Computed values

DFT-PBEsol gives Hf2Nb2PdIn (space group Pm) (remark: doubtful: the cell and its end members may not have kept one structure) an enthalpy of mixing ΔH_mix from the Cmmm end members Nb4PdIn and Hf4PdIn of 50.31 meV atom⁻¹.

DFT-r2SCAN predicts that intermetallic Hf3NbPdIn (space group Pm) (remark: doubtful: the cell and its end members may not have kept one structure) has an enthalpy of mixing ΔH_mix from the Cmmm end members Nb4PdIn and Hf4PdIn of 51.27 meV atom⁻¹.